DFT results

Compound & Symmetry & Case & Functional & Remark & Result \\
\hline
pristine (100) surface of TiN & - & reaction BuCCH → C6H10* (in which its C bonds to the surface's N; BuCCH = 1-hexyne), 1.16 nm² cell & RPBE//r2SCAN+rVV10 & r2SCAN+rVV10 missed its lab check on barriers & activation barrier from the adsorbed state 0.85 eV; apparent activation energy relative to the separated reactants 1.13 eV \\
reaction between adsorbed Al(N(CH$_{3}$)$_{2}$)3 and adsorbed TiCl$_{4}$ yielding Al(N(CH$_{3}$)$_{2}$)3Cl and TiCl$_{3}$ adsorbates on aluminum-terminated Al$_{3}$Ti(110) & - & - & r2SCAN+rVV10//rev-vdW-DF2 & this method puts whole depositions too far uphill; may include the slab's own magnetism & reaction energy with each species adsorbed separately 0.49 eV \\
sinoite (N$_{2}$OSi$_{2}$) & - & Sn dopant on a Si site, net spin 0 μB at charge 0 and 1 μB at charge -1 & HSE06 hybrid DFT & one charge is never the lowest (negative U); such barriers missed their lab check, and real ones can be far lower & classical barrier for electron capture at charge state 0 (configuration-coordinate diagram) 0.00 eV; activation barrier for capture of an electron at charge 0, Marcus model 0.00 eV; non-radiative hole-capture barrier by Marcus theory, starting from charge state -1 1.77 eV \\
initially bare Si(100), with buckled dimers (p(2×2)), then modified (added HBr: 0.8 per nm²) & - & recoil ejection of Br from the surface, kick along the outward normal to the Br atom, which has 1 Br-Si bond to the surface and is outermost, 1.18 nm² cell at 0 K & r2SCAN meta-GGA & on a coarse k-mesh that may miss the band edges & calculated energy gap of the slab prior to the recoil event 0.63 eV \\
a shorted capacitor of polar (Pca21) HfO2 (001) between Rh(111) electrodes & - & 8 cation planes thick, fcc Rh strained to fit the film, abrupt single-domain model, polarization counted from cubic fluorite & HSE06 band edges on the r2SCAN+rVV10 line-up & this method missed its lab check; the electrode is strained by up to 5.8% & electron SBH at the interface on the tail side of the polarization vector 2.98 eV; electron barrier height for polarization directed toward the interface 3.38 eV; depth of the valence-band maximum below the electrode Fermi level (P away from the interface) 3.20 eV; Schottky barrier for holes Φ$_{Bp}$ (P toward the contact) 2.80 eV \\
Co(CO)$_{4}$ on Co(0001) & - & - & rev-vdW-DF2 & a ligand is bound by another atom than usual & minimum Co-Co bond length between adsorbate and surface 2.37 Å; shortest interfacial C–Co bond, adsorbate C to surface Co 1.89 Å; r$_{max}$(Co–O), adsorbate-internal bonds 2.18 Å; r$_{max}$(C–O), adsorbate-internal bonds 1.23 Å; r(Co–C) within the adsorbate 1.90 Å \\
the reaction CH2OH* → CH2* + OH* on Ir(211) & - & - & harmonic transition-state theory on RPBE//rev-vdW-DF2 & - & log10(k$_{1}$/s⁻¹), forward step, T = 200 °C 9.5; log10(k$_{1}$/s⁻¹), forward step, T = 300 °C 10.2; log10(k$_{1}$/s⁻¹), forward step, T = 400 °C 10.7; base-10 logarithm of the per-site reverse rate constant in s⁻¹ at 300 °C and unit coverages 1.6 \\
reactant complex of the gas-phase insertion Pt(CH3)3Cp + SiH2 → Pt(SiH2CH3)(CH3)2Cp & - & singlet & PW6B95-D3(BJ)//ωB97X-D3(BJ) & not checked against measurements & H$_{rel}$ (298 K, separated reactants as zero) -35.5 kJ mol⁻¹ \\
the gas-phase dissociative electron attachment e⁻ + AlCl2(NiPr2) → AlCl(NiPr2) + Cl⁻ & - & - & r2SCAN-D4//ωB97X-D3(BJ) & not checked against measurements & thermochemical onset at 0 K 1.42 eV \\
polar Pca2₁ phase of ZrO$_{2}$ with 6.25 cat.% La and 6.25 cat.% Ta & - & stress-free, one quasi-random Zr28La2Ta2O64 cell, uniform polarization reversal through the tetragonal structure & r2SCAN meta-GGA & not checked against measurements & end-point energy difference of the switching path (final minus initial) at fixed dopant arrangement -6.4 meV per formula unit; spontaneous polarization P$_{s}$ (half the switched charge along c) 48.9 μC cm⁻² \\
C & Fd-3m & vacancy of C next to a vacancy of C, charge +1, spin 1/2, about Cs symmetry, nucleus: C with 4 C at 1.54 to 1.57 Å, 2.44 Å from the atom with the most spin, mean of 2 alike & r2SCAN on HSE06 geometries & may be spin-contaminated & atomic spin population (Voronoi partitioning) 0.022 electrons \\
HfO$_{2}$ in the monoclinic P21/c structure, Sc content 6.25% of cation sites, oxygen-vacancy content 1.56% compensating and 3.12% uncompensated, per oxygen site & - & stress-free, one quasi-random Hf30Sc2O61 cell & DFT-LDA & not checked against measurements & direction-averaged clamped-strain static permittivity 17.7; mean electronic dielectric constant 5.46; lowest principal clamped static permittivity ε^S 14.8; second-largest principal static permittivity at constant strain 18.2; largest principal low-frequency dielectric constant, clamped (fixed strain) 20.0 \\